| crystal | system | method | remark | quadrupole coupling C_Q of ¹⁷O [MHz] | field-gradient asymmetry η |
|---|---|---|---|---|---|
| amorphous InGaZnO4 | O atom (bonded to 1 In, 1 Ga and 1 Zn; 3.45 Å from the defect) at an O vacancy (charge 0; the missing O was bonded to 2 In and 2 Zn; nearest metals In at 1.4 Å, Zn at 1.8 Å, In at 2.4 Å, Zn at 2.8 Å and In at 3.8 Å) | r²SCAN | such values missed their lab check; a learned potential made the glass | 5.73 | 0.64 |